| Formula | Case | Theory | Remark | Result |
|---|---|---|---|---|
| CH4 adsorbed on Ge(100)-(2×1), with one OH and one H on each dimer, and every OH on the same side of the row | coverage 0.78 per nm², intact | r2SCAN+rVV10 | - | shortest nonbonded distance from adsorbate C to surface H 2.40 Å; largest change in C-H bond length on adsorption 0.003 Å |
| bare anatase TiO2(101) | ordered monolayer of the sulfonic acid C12H26O3S (R-SO3H → RSO3* + H*, R = dodecyl, H* on a surface anion), 3.45 molecules per nm², 2 per cell | r2SCAN+rVV10 on rev-vdW-DF2 geometries | not checked against measurements | reaction energy per molecule (from the uncoated surface and the gas, negative if favourable) -2.83 eV |